Simulation summary

GGA-PBE predicts that the (001) surface of rutile SnO2 (P42/mnm) (9.7 Å film) has an E_vac − E_CBM of 6.0 eV. As measured, SnO2 (rutile, P42/mnm) has an electron affinity of 4.5 eV (approximate, from conduction band minimum versus vacuum).

HSEsol predicts that an atomically thin sheet of Al6Te2SSe3 (remark: doubtful) has an E_vac − E_CBM of 3.6 eV.

HSE06@PBE gives a zincblende MgSe(110) slab (F-43m) (t_film = 12.6 Å) an E_vac − E_CBM of 3.2 eV.

LDA predicts that an atomically thin sheet of ordered In0.5Ga0.5Se (P63mc) (1-layer-thick film) (remark: doubtful) has an E_vac − E_CBM of 4.8 eV.

rev-vdW-DF2 gives an atomically thin sheet of CrOCl (Pmmn) (1-layer-thick film) an E_vac − E_CBM of 5.2 eV.

GGA-PBEsol gives a LaSO(110) slab (Cmce) (t_film = 10.7 Å) an E_vac − E_CBM of 1.8 eV.

GGA-PBEsol predicts that an ordered Hf0.5Ti0.5O2(100) slab (P21) (t_film = 9.7 Å) has an E_vac − E_CBM of 4.9 eV.

HSE gives a sheet of PbMnCl2I2 (P2/m) (1 layer) (remark: doubtful: the step to a band edge, which was taken from another method's bands, may not hold here) an E_vac − E_CBM of 3.2 eV.